First-principles data

## YFeOs (Imma)
r²SCAN results
mean atomic volume: 17.4 Å3/atom

## Mg2NbN3 (Cmc21), (100) surface
r²SCAN results
surface energy: 1.31 J/m2

## Ba2V2Se5 (P-1)
r²SCAN results
E_f: -1.56 eV/atom

## Cs2TlInS4 (C2)
GW (G0W0 from r2SCAN) results
theoretical band-gap energy: 3.76 eV

## Ti3Ta3Mn6Ge2Si4 (P-62m)
r²SCAN results
ρ: 8.06 g/cm3
energy relative to competing phases: 60 meV per atom
E_coh per atom: 5.19 eV/atom
total density of states (TDOS) at EF: 0.40 per eV per atom

## Ge2B2O7 (C2)
r²SCAN results
compression modulus: 41 GPa

## K3BiTe3 (P213)
r2SCAN+rVV10 results
rigidity modulus: 8 GPa
tensile modulus: 19 GPa

## ZrNbSi (Pnma)
r²SCAN results
mean atomic volume: 18.1 Å3/atom